DFT results

Calculations on InGa2Al2Sb2As3 (space group Cm) with DFT (PBE) yield an energy of mixing from InGa2Al2Sb5 and InGa2Al2As5 in the Cm structure of 13.46 meV/atom.